compound  case  method  remark  result
polar orthorhombic (Pca21) ZrO2 with N on 3.12% of the anion sites and compensating vacancies on 1.56% of the O sites  (001) film at -2% biaxial strain, Zr32O61N2 cell, single domain, axis 1 the long one and 3 along the polarization as counted from fluorite  PBEsol  not checked against measurements; functionals disagree widely  clamped-film piezoelectric coefficient d33,f along the film normal -1.37 pm/V
Pca21-phase ZrO2 doped with 6.25% Y and 3.12% Ti (cation-site basis) and containing 1.56% compensating O vacancies (O-site basis)  stress-free, one quasi-random Zr29Y2TiO63 cell, single domain, axis 1 the long one and 3 along the polarization as counted from fluorite  r2SCAN+rVV10  not checked against measurements; functionals disagree widely  substrate-clamped piezoelectric response d33,f along c -3.90 pm/V
AlN (wurtzite), Y content 16.7% of cation sites  (0001) film at -2% biaxial strain, one quasi-random Al40Y8N48 cell, single domain  r2SCAN+rVV10  this method missed its lab check  clamped-film piezoelectric coefficient d33,f along the film normal 4.15 pm/V
HfO2:Ti (Pca2₁, Ti on 12.5% of cation sites)  (001) film at -2% biaxial strain, one quasi-random Hf28Ti4O64 cell, single domain, axis 1 the long one and 3 along the polarization as counted from fluorite  LDA  not checked against measurements  clamped-film piezoelectric coefficient d33,f along the film normal -1.82 pm/V
polar Pca2₁ Hf0.5Zr0.5O2 with cation-site fractions of 12.5% La and 12.5% Ta  stress-free, one quasi-random Hf12Zr12La4Ta4O64 cell, single domain, axis 1 the long one and 3 along the polarization as counted from fluorite  PBEsol  not checked against measurements; the polar phase is strongly distorted  substrate-clamped piezoelectric response d33,f along c -11.63 pm/V
polar orthorhombic (Pca21) ZrO2 with Gd on 6.25% of the cation sites and compensating vacancies on 1.56% of the O sites  (001) film at -1% biaxial strain, one quasi-random Zr30Gd2O63 cell, single domain, axis 1 the long one and 3 along the polarization as counted from fluorite  LDA  not checked against measurements; functionals disagree widely  clamped-film piezoelectric coefficient d33,f along the film normal 2.01 pm/V
magnesium- and zirconium-codoped wurtzite GaN, with 16.7% and 16.7% of cation sites occupied, respectively  (0001) film at +2% biaxial strain, one quasi-random Ga32Mg8Zr8N48 cell, single domain  LDA  the same calculation in r2SCAN+rVV10 missed its lab check  clamped-film piezoelectric coefficient d33,f along the film normal 13.08 pm/V
wurtzite-phase GaN  (0001) film at +3% biaxial strain, single domain  r2SCAN  not checked against measurements  clamped-film piezoelectric coefficient d33,f along the film normal 3.19 pm/V